formula; space group; system; functional; remark; isotropic hyperfine coupling A_iso of the ⁷³Ge nucleus [MHz]; anisotropic ⁷³Ge hyperfine coupling constant b (A∥ = a + 2b) [MHz]
diamond-cubic Ge; Fd3̄m; Y_Ge, at the measured lattice, charge 0, spin 1/2, about C3v symmetry, nucleus: Ge with 4 Ge at 2.43 to 2.61 Å and 1 Y at 2.92 Å, 5.68 Å from the atom with the most spin, mean of 3 alike; DD-PBE0 on HSE06 geometries; "this charge is never the stable one; probably depends on the cell's size; sensitive to the k-mesh; the isotropic part lacks core polarization"; -5.30; -1.64